First-principles data

* strontium magnesium germanide SrMgGe [Pnma], (100) slab, thickness t = 15.5 Å: LDA work function 4.2 eV
* CaCoF4 [I41/a], (001) surface, 10.9 Å film: HSE06 calculated band gap 5.3 eV
* tin selenide SnSe5 [C2/m], 2D sheet, 2-layer-thick film: TASK electron affinity 4.8 eV
* strontium magnesium copper arsenide Sr2MgCu3As4 [C222], Au on the Cu site (5-fold site), 1/9 substitution: r²SCAN substitution energy 0.3 eV
* strontium copper zinc germanide SrCuZnGe2 [P4/nmm], (100) slab, thickness t = 6.4 Å: HSE06 work function 3.9 eV
* NaAlH4 [I41/a], (101) surface, 4.5 Å film: HSE06 calculated smallest direct gap 6.047 eV
* In-Cu-Sn compound In2Cu2Sn [C2/c], (001) slab, thickness t = 8.6 Å: HSEsol (remark: doubtful: it includes the strain energy of another functional's geometry) surface energy 1.0 J/m²
* BaSr3Cu2 [C2/m], Zn substituting for Cu (site 2 of 2), 1 in 12: r²SCAN lattice constant a 19.40 Å, lattice constant b 4.397 Å, lattice constant c 14.13 Å, mean distance from the doped site to its 2 nearest neighbours 2.510 Å, change in volume per atom 0.393 %
* VPt3S3Se5 [Cm]: r2SCAN+D3(BJ) formation energy -0.5 eV per atom
* RhTaO4 [P2/c], (001) surface, 10.2 Å film: r²SCAN surface energy 1.8 J/m²
* InGaSSe [Pmn21]: LDA hole mass (harmonic mean over directions) 0.376 m_e
* Ta-V-W-Mo compound TaVW4Mo2 [P-4m2], neutral vacancy on the W sublattice (site 3 of 3), relative to the pure elements, supercell of 32 atoms: TM (remark: doubtful: it includes the strain energy of another functional's geometry) formation energy 4.4 eV
* SiSTe [P-1], Sb on the Si site, 1/12 substitution: DD-PBE0 calculated widest gap near the Fermi level 1.106 eV, largest spin moment on one atom 0.220 μB
* barium iridium nickel silicide BaIrNiSi2 [I-4m2], Ru on the Ir site, 1/5 substitution: r²SCAN lattice constant a 3.954 Å, lattice constant c 12.88 Å, mean distance from the doped site to its 4 nearest neighbours 2.308 Å, change in volume per atom -0.228 %
* Ca3InNSb2 [Immm], Ge on the Sb site, 1/10 substitution: MACE-MPA-0 (machine-learned potential) substitution energy 1.3 eV
* magnesium zinc sulfide Mg2Zn3S5 [I-4m2]: r2SCAN+D3(BJ) volume 20 Å³ per atom